Computed values

| Compound | Space group | Case | Functional | Remark | Result | observed |
|---|---|---|---|---|---|---|
| Co₂PtPd₃Ni₆ | Pmm2, No. 25 | - | GGA-PBE | - | net magnetization 0.8 μ_B/atom | - |
| AgVO₃ (silver metavanadate) | Fd3̄m, No. 227 | - | GGA-PBE | - | E_f -1.5 eV per atom | - |
| zinc-blende hafnium carbide | - | pressure: 4 GPa | GGA-PBEsol | - | lattice parameter along the a axis 4.956 angstrom; crystal density 10.39 g/cm3; mean nearest-neighbour (NN) spacing 2.146 angstrom; minimum distance from Hf to its nearest neighbors 2.146 angstrom; longest Hf bond length in the first coordination shell 2.146 angstrom; volumetric strain -2.299 % | HfC (Fm-3m) at ambient pressure: density = 12.6 g/cm³ (theoretical density) |
| zb-manganese arsenide | - | - | optB88-vdW | - | net magnetization 1.7 μ_B/atom | MnAs (NiAs type, P63/mmc): saturation moment per atom = 1.7 μB (0 K) |
| Ti2MoAl5 | Pmm2 | - | GGA-PBEsol | - | crystal density 4.416 g/cm3; mean nearest-neighbour (NN) spacing 2.696 angstrom; lattice parameter along the a axis 3.812 angstrom; unit-cell edge length b 4.051 angstrom; unit-cell edge length c 7.952 angstrom; average of the 12 shortest interatomic distances from the Mo site 2.776 angstrom | - |
| Sn2ZnF6 | Immm | - | LDA | doubtful: it includes the strain energy of another functional's geometry | E_f -2.3 eV per atom | - |
| 2H-aluminum phosphide | - | - | r²SCAN | - | atomic volume 20 Å3/atom | - |
| Cs₂TiWCl₆ | P3̄m1, No. 164 | - | r²SCAN | - | DOS within ~0.2 eV of E_F 0.253 states/eV per atom | - |
| vacancy-ordered double perovskite cesium tellurium chloride | Fm3̄m, No. 225 | under uniaxial strain of -1.5% in the [110] direction | PBE+D3(BJ) | - | ⟨ε_∞⟩ 3.356; n_∞ (orientational average) 1.832 | - |
| ordered PbSe₀.₂Te₀.₈ | I4/mmm, No. 139 | - | GGA-PBEsol | - | atomic volume 32 Å3/atom | - |
| TaMoSSe₃ | P3m1, No. 156 | - | rSCAN | doubtful: it includes the strain energy of another functional's geometry | E_f -0.9 eV per atom | - |
| BaPtGe | P-6m2 | - | TPSS | - | DOS within ~0.2 eV of E_F 0.862 states/eV per atom | - |
| MnFe₂PtB₂ | Cmm2, No. 35 | - | GGA-PBEsol | - | E_f -0.2 eV per atom | - |
| BaS2 | C2/c | +1% biaxial strain in the (001) plane | WC | - | energy relative to the unstrained structure 0.993 meV per atom; average in-plane normal stress (+ tensile, − compressive) 0.547 GPa | - |
| Li₁₂Mn₄SO₁₁ | Amm2, No. 38 | - | r2SCAN+rVV10 | not the ground state | E_f -2.0 eV per atom | - |
| L12 Pt₃Mn | Pm3̄m, No. 221 | - | GGA-PBE | - | DOS within ~0.2 eV of E_F 0.811 states/eV per atom; average Fermi velocity 3.894 10⁵ m/s; spin polarization around the Fermi energy 21.62 %; Hill shear modulus 92.00 GPa; modulus of elasticity (Hill average) 241.8 GPa; elastic constant C11 304.8 GPa | - |